Calculations on a single Os adatom on Rh(100) with r2SCAN+rVV10 yield a shortest adatom–Rh bond length at the global-minimum site of 2.41 Å, an elevation above the unadsorbed surface's outermost atom at the energetically lowest site of 1.51 Å, a Bader charge q in the most favorable site of 0.10 e and an absolute Hirshfeld spin moment of the adatom at its most stable site of 1.25 Bohr magnetons.
Calculations on a single W adatom on Cu(111) covered by one pseudomorphic Rh layer with DFT (PBEsol) (remark: the added element's arrangement is assumed) yield a shortest adatom–Rh bond length at the global-minimum site of 2.27 Å, an elevation above the unadsorbed surface's outermost atom at the energetically lowest site of 1.96 Å, a Bader charge q in the most favorable site of 0.75 e, an absolute Hirshfeld spin moment of the adatom at its most stable site of 0.00 Bohr magnetons and an E(hcp) − E(fcc) of -0.245 eV.